Calculations on the gas-phase oxidative addition Mo(CH2CHCH2)Cp(CO) + SiH2Cl2 → MoH(CH2CHCH2)(SiHCl2)Cp(CO) with r2SCAN-D4//ωB97X-D3(BJ) (remark: the same calculation in ωB97M-V missed its lab check on activation energies) yield a transition-state enthalpy at 298 K (relative to the separated reactants, singlet path, step 2 of 2) of 4.2 kJ/mol.